DFT results

When A15 V₃As [Pm3̄n, #223] is calculated with r²SCAN, the Re(ε) at 633 nm is 3.5 and the imaginary part of the dielectric function at 633 nm is 40.
When La₅Ir₂Sb [I4/mcm, #140] is calculated with r²SCAN, the magnetization M is 0.0 μB/atom.